| compound | symmetry | case | theory | remark | result |
|---|---|---|---|---|---|
| diamond-cubic Ge | Fd-3m | As on Ge's site next to Sb on Ge's site, in its lowest form at each charge | DD-r2SCAN | the pair may not be bound | relaxation volume in charge state +2 with the Fermi level at the valence band maximum 16.8 Å3; relaxation volume in charge state +2 with the Fermi level at the conduction band minimum 32.3 Å3; dE_f/dε_∥ ((001) biaxial strain, tension positive, charge state +2, EF = E_VBM) -101 meV/%; minimum ∂E_form/∂ε over orientations, uniaxial tension along [110] with lateral relaxation, charge state +2, Fermi level at Ev -51 meV/%; maximum strain derivative of the defect formation energy over orientations, uniaxial tension along [110], charge state +2, Fermi level at the VBM -48 meV/% |
| B1 tantalum carbide | - | substitutional Pt impurity at the Ta site (Pt_Ta) | RPBE | not checked against measurements | relaxation volume 1.3 Å3; strain derivative of the formation energy under tensile biaxial strain in the (001) plane -42 meV/%; strain derivative of the defect formation energy under uniaxial tension along [100] -18 meV/% |
| monoclinic zirconia | P2_1/c, no. 14 | substitutional La impurity at the Zr site adjacent to a substitutional Nb impurity at the Zr site (La_Zr–Nb_Zr), ground-state structure at each charge state q | HSE06 | not checked against measurements | relaxation volume in charge state -1 with the Fermi level at the valence band maximum 10.7 Å3; relaxation volume in charge state -1 with the Fermi level at the conduction band minimum 11.3 Å3 |
| cubic indium oxide | - | substitutional Zr impurity at the In site adjacent to interstitial O (Zr_In–O_i), ground-state structure at each charge state q | DD-r2SCAN | not checked against measurements | relaxation volume in charge state +1 with the Fermi level at the valence band maximum 7.2 Å3; relaxation volume in charge state +1 with the Fermi level at the conduction band minimum 12.9 Å3; (dE_f/dε_∥)_min over orientations, (001) biaxial strain, tension positive, q = +1, EF = E_VBM -104 meV/%; max. slope of formation energy vs. (001) biaxial tensile strain across orientational variants of the defect, q = +1, EF = VBM -54 meV/%; minimum ∂E_form/∂ε over orientations, uniaxial tension along [110] with lateral relaxation, charge state +1, Fermi level at Ev -61 meV/%; maximum strain derivative of the defect formation energy over orientations, uniaxial tension along [110], charge state +1, Fermi level at the VBM -9 meV/% |
| zincblende indium phosphide | - | substitutional S impurity at the P site adjacent to an In vacancy (S_P–V_In), ground-state structure at each charge state q | DD-r2SCAN | the spin is unsure | relaxation volume in charge state 0 -7.6 Å3; minimum dE_f/dε over defect orientations for biaxial tensile strain in the (001) plane, charge state 0 16 meV/%; biaxial strain coefficient of the defect formation energy ((001) plane, tensile positive), highest value over all orientations, charge state 0 38 meV/%; strain sensitivity of the defect formation energy under [110] uniaxial tensile stress, signed minimum over orientations (q = 0) -12 meV/%; dE_f/dε for uniaxial stress ∥ [110] (ε > 0 in tension, q = 0, max. over orientations) 34 meV/% |
| zincblende gallium phosphide | - | substitutional Cd impurity at the Ga site adjacent to a Ga vacancy (Cd_Ga–V_Ga), ground-state structure at each charge state q | r2SCAN | the pair may not be bound; not checked against measurements | relaxation volume in charge state -4 with the Fermi level at the valence band maximum -1.7 Å3; relaxation volume in charge state -4 with the Fermi level at the conduction band minimum 10.6 Å3; (dE_f/dε_∥)_min over orientations, (001) biaxial strain, tension positive, q = -4, EF = E_VBM 4 meV/%; max. slope of formation energy vs. (001) biaxial tensile strain across orientational variants of the defect, q = -4, EF = VBM 25 meV/%; minimum ∂E_form/∂ε over orientations, uniaxial tension along [110] with lateral relaxation, charge state -4, Fermi level at Ev 0 meV/%; maximum strain derivative of the defect formation energy over orientations, uniaxial tension along [110], charge state -4, Fermi level at the VBM 16 meV/% |
| diamond cubic silicon | - | substitutional Au dopant adjacent to Na at an interstitial site (Au_Si–Na_i), ground-state structure at each charge state q | HSE06 | the spin is unsure | relaxation volume in charge state +1 with the Fermi level at the valence band maximum 16.9 Å3; relaxation volume in charge state +1 with the Fermi level at the conduction band minimum 14.1 Å3; (dE_f/dε_∥)_min over orientations, (001) biaxial strain, tension positive, q = +1, EF = E_VBM -247 meV/%; max. slope of formation energy vs. (001) biaxial tensile strain across orientational variants of the defect, q = +1, EF = VBM -72 meV/%; minimum ∂E_form/∂ε over orientations, uniaxial tension along [110] with lateral relaxation, charge state +1, Fermi level at Ev -148 meV/%; maximum strain derivative of the defect formation energy over orientations, uniaxial tension along [110], charge state +1, Fermi level at the VBM -34 meV/% |
| cubic boron nitride | - | substitutional Be impurity at the B site adjacent to H at an interstitial site (Be_B–H_i), ground-state structure at each charge state q | DD-r2SCAN | not checked against measurements | relaxation volume in charge state 0 5.1 Å3; minimum dE_f/dε over defect orientations for biaxial tensile strain in the (001) plane, charge state 0 -227 meV/%; biaxial strain coefficient of the defect formation energy ((001) plane, tensile positive), highest value over all orientations, charge state 0 -161 meV/%; strain sensitivity of the defect formation energy under [110] uniaxial tensile stress, signed minimum over orientations (q = 0) -142 meV/%; dE_f/dε for uniaxial stress ∥ [110] (ε > 0 in tension, q = 0, max. over orientations) -64 meV/% |
| CaF2 | Fm-3m | interstitial F next to interstitial F, in its lowest form at each charge | HSE06 | the spin is unsure; not checked against measurements | relaxation volume in charge state +1 with the Fermi level at the valence band maximum 20.8 Å3; relaxation volume in charge state +1 with the Fermi level at the conduction band minimum 33.0 Å3 |
| alpha-alumina | - | substitutional C impurity at the Al site adjacent to a substitutional Y impurity at the Al site (C_Al–Y_Al), ground-state structure at each charge state q | DD-r2SCAN | not checked against measurements | relaxation volume in charge state 0 13.4 Å3 |
| hexagonal La2O3 | P-3m1 | Hf on La's site next to interstitial H, in its lowest form at each charge | HSE06 | not checked against measurements | relaxation volume in charge state +2 with the Fermi level at the valence band maximum 3.5 Å3; relaxation volume in charge state +2 with the Fermi level at the conduction band minimum 5.2 Å3; dE_f/dε_∥ ((001) biaxial strain, tension positive, charge state +2, EF = E_VBM) 83 meV/%; minimum ∂E_form/∂ε over orientations, uniaxial tension along [100] with lateral relaxation, charge state +2, Fermi level at Ev -27 meV/%; maximum strain derivative of the defect formation energy over orientations, uniaxial tension along [100], charge state +2, Fermi level at the VBM 37 meV/% |
| beta-Ga2O3 | C2/m | N on O's site next to Zn on Ga's site, in its lowest form at each charge | DD-r2SCAN | the pair may not be bound; not checked against measurements | relaxation volume in charge state -2 with the Fermi level at the valence band maximum 8.7 Å3; relaxation volume in charge state -2 with the Fermi level at the conduction band minimum -5.6 Å3; dE_f/dε_∥ ((001) biaxial strain, tension positive, charge state -2, EF = E_VBM) -185 meV/%; ∂E_form/∂ε for [100] uniaxial loading with free lateral relaxation, tensile strain positive, charge -2, Fermi energy at the VBM -48 meV/% |
| beta-silicon nitride | - | substitutional Al impurity at the Si site adjacent to a substitutional Al impurity at the Si site (Al_Si–Al_Si), ground-state structure at each charge state q | HSE06 | not checked against measurements | relaxation volume in charge state 0 6.7 Å3; biaxial strain coefficient of the formation energy, (001) plane, tensile strain positive, charge state q = 0 -304 meV/%; strain sensitivity of the defect formation energy under [100] uniaxial tensile stress, signed minimum over orientations (q = 0) -113 meV/%; dE_f/dε for uniaxial stress ∥ [100] (ε > 0 in tension, q = 0, max. over orientations) -71 meV/% |
| Ni2Al3 | P-3m1, no. 164 | V_Al–Cl complex, lowest of the inequivalent Al sites, Cl with 3 Al and 1 Ni neighbours, host Ni atoms displaced from their lattice sites | r2SCAN | rough, from a coarse k-mesh | relaxation volume 5.2 Å3 |
| Al3V | I4/mmm | interstitial C next to a vacancy of Al, vacancy on the 4d Al site, D022 structure | r2SCAN | - | point-defect relaxation volume from a 256-site supercell calculation 1.7 Å3; minimum interatomic distance between the defect atom and V 1.94 angstrom; distance from the C defect atom to the center of the vacant site 2.05 angstrom |
| wurtzite zinc oxide | - | substitutional Ag impurity at the Zn site adjacent to a substitutional N impurity at the O site (Ag_Zn–N_O), ground-state structure at each charge state q | HSE06 | not checked against measurements | relaxation volume in charge state -1 with the Fermi level at the valence band maximum 7.9 Å3; relaxation volume in charge state -1 with the Fermi level at the conduction band minimum 5.3 Å3; dE_f/dε_∥ ((001) biaxial strain, tension positive, charge state -1, EF = E_VBM) -104 meV/%; ∂E_form/∂ε for [100] uniaxial loading with free lateral relaxation, tensile strain positive, charge -1, Fermi energy at the VBM -29 meV/% |
| HfO2 | Pca21 | Mg on Hf's site next to Ti on Hf's site, in its lowest form at each charge | HSE06 | the pair may not be bound; not checked against measurements | relaxation volume in charge state -3 with the Fermi level at the valence band maximum 3.6 Å3; relaxation volume in charge state -3 with the Fermi level at the conduction band minimum -0.6 Å3 |
| C-type scandium oxide | - | substitutional Mg impurity at the Sc site adjacent to a substitutional N impurity at the O site (Mg_Sc–N_O), ground-state structure at each charge state q | DD-r2SCAN | not checked against measurements | relaxation volume in charge state +2 with the Fermi level at the valence band maximum 4.8 Å3; relaxation volume in charge state +2 with the Fermi level at the conduction band minimum 7.4 Å3 |
| 4H-SiC | P63mc | Al on Si's site next to B on Si's site, in its lowest form at each charge | r2SCAN | not checked against measurements | relaxation volume in charge state -1 with the Fermi level at the valence band maximum -0.1 Å3; relaxation volume in charge state -1 with the Fermi level at the conduction band minimum -0.5 Å3; dE_f/dε_∥ ((001) biaxial strain, tension positive, charge state -1, EF = E_VBM) 13 meV/%; minimum ∂E_form/∂ε over orientations, uniaxial tension along [100] with lateral relaxation, charge state -1, Fermi level at Ev -8 meV/%; maximum strain derivative of the defect formation energy over orientations, uniaxial tension along [100], charge state -1, Fermi level at the VBM 33 meV/% |
| ZrB2 (zirconium diboride) | P6/mmm, no. 191 | O at an interstitial site (O_i), most stable position, O coordination: 2 B | r2SCAN | rough, from a coarse k-mesh | relaxation volume 11.7 Å3 |
| wurtzite gallium nitride | - | substitutional In impurity at the Ga site adjacent to interstitial Ga (In_Ga–Ga_i), ground-state structure at each charge state q | r2SCAN | not checked against measurements | relaxation volume in charge state +1 with the Fermi level at the valence band maximum 27.2 Å3; relaxation volume in charge state +1 with the Fermi level at the conduction band minimum 32.9 Å3; dE_f/dε_∥ ((001) biaxial strain, tension positive, charge state +1, EF = E_VBM) -327 meV/%; minimum ∂E_form/∂ε over orientations, uniaxial tension along [100] with lateral relaxation, charge state +1, Fermi level at Ev -158 meV/%; maximum strain derivative of the defect formation energy over orientations, uniaxial tension along [100], charge state +1, Fermi level at the VBM -79 meV/% |
| CoSi2 | Fm-3m | added Sb atom, having taken the site of one Si, which it pushed off | r2SCAN | probably only metastable against splitting into two defects | point-defect relaxation volume from a 192-site supercell calculation 24.3 Å3; minimum interatomic distance between the defect atom and Co 2.38 angstrom; Q_Bader(Sb), defect atom 0.22 e |
| hexagonal germanium dioxide | - | Ti at an interstitial site (Ti_i), at the global minimum of its migration energy profile | r2SCAN | not checked against measurements | relaxation volume in charge state +2 with the Fermi level at the valence band maximum 18.5 Å3; relaxation volume in charge state +2 with the Fermi level at the conduction band minimum 31.8 Å3 |
| ordered Hf0.5Zr0.5O2 | Pc, no. 7 | substitutional Sr impurity at the Hf site adjacent to a substitutional Y impurity at the Hf site (Sr_Hf–Y_Hf), ordered phase of the alloy, minimum-energy defect configuration at each q | HSE06 | the pair may not be bound; not checked against measurements | relaxation volume in charge state -3 with the Fermi level at the valence band maximum 23.7 Å3; relaxation volume in charge state -3 with the Fermi level at the conduction band minimum 18.5 Å3; dE_f/dε_∥ ((001) biaxial strain, tension positive, charge state -3, EF = E_VBM) -379 meV/%; ∂E_form/∂ε for [100] uniaxial loading with free lateral relaxation, tensile strain positive, charge -3, Fermi energy at the VBM -42 meV/% |
| Ti2N (dititanium nitride) | P4_2/mnm, no. 136 | S_i diffusion, kick-out ground state S_N, highest-energy saddle point along [001], nearest neighbours of S: 8 Ti, 4 N | r2SCAN | rough, from a coarse k-mesh | relaxation volume 10.9 Å3 |
| Ta2AlC | P6_3/mmc, no. 194 | F_i diffusion, highest TS for 2D diffusion in the (001) plane, F coordination: 2 Al + 1 Ta | r2SCAN | rough, from a coarse k-mesh | relaxation volume 6.5 Å3 |
| wurtzite AlN | P63mc | Mg on Al's site next to Y on Al's site, in its lowest form at each charge | HSEsol | not checked against measurements | relaxation volume in charge state -1 with the Fermi level at the valence band maximum 16.7 Å3; relaxation volume in charge state -1 with the Fermi level at the conduction band minimum 9.9 Å3; dE_f/dε_∥ ((001) biaxial strain, tension positive, charge state -1, EF = E_VBM) -544 meV/%; minimum ∂E_form/∂ε over orientations, uniaxial tension along [100] with lateral relaxation, charge state -1, Fermi level at Ev -200 meV/%; maximum strain derivative of the defect formation energy over orientations, uniaxial tension along [100], charge state -1, Fermi level at the VBM -187 meV/% |
| MgO | Fm-3m | Al on Mg's site next to B on Mg's site, in its lowest form at each charge | HSE06 | not checked against measurements | relaxation volume in charge state +1 with the Fermi level at the valence band maximum -2.1 Å3; relaxation volume in charge state +1 with the Fermi level at the conduction band minimum 8.2 Å3 |
| zincblende zinc telluride | - | substitutional Bi impurity at the Zn site (Bi_Zn), ground-state structure at each charge state q | DD-r2SCAN | not checked against measurements | relaxation volume in charge state -1 with the Fermi level at the valence band maximum 30.5 Å3; relaxation volume in charge state -1 with the Fermi level at the conduction band minimum 13.6 Å3; (dE_f/dε_∥)_min over orientations, (001) biaxial strain, tension positive, q = -1, EF = E_VBM -97 meV/%; max. slope of formation energy vs. (001) biaxial tensile strain across orientational variants of the defect, q = -1, EF = VBM -71 meV/%; minimum ∂E_form/∂ε over orientations, uniaxial tension along [110] with lateral relaxation, charge state -1, Fermi level at Ev -51 meV/%; maximum strain derivative of the defect formation energy over orientations, uniaxial tension along [110], charge state -1, Fermi level at the VBM -31 meV/% |
| rocksalt titanium nitride | - | substitutional Mn impurity at the Ti site adjacent to a Ti vacancy (Mn_Ti–V_Ti), at the global minimum of its migration energy profile | r2SCAN | a rival form or path lies close; not checked against measurements | relaxation volume -2.2 Å3 |
| alpha-quartz silica | P3_221, no. 154 | substitutional Zr impurity at the Si site adjacent to an O vacancy (Zr_Si–V_O), ground-state structure at each charge state q | r2SCAN | not checked against measurements | relaxation volume in charge state -1 with the Fermi level at the valence band maximum 17.5 Å3; relaxation volume in charge state -1 with the Fermi level at the conduction band minimum 2.6 Å3 |
| VSi2 (vanadium disilicide) | P6_222, no. 180 | P bound to the V vacancy, P coordinated by 8 Si and 4 V, one Si atom displaced from its own site onto the V sublattice | r2SCAN | rough, from a coarse k-mesh | relaxation volume 2.8 Å3 |